Calculated properties

Formula	Space group	Functional	ion-clamped dielectric constant passed to AMSET
KGe	I41/acd	perturbation theory (r²SCAN)	6.8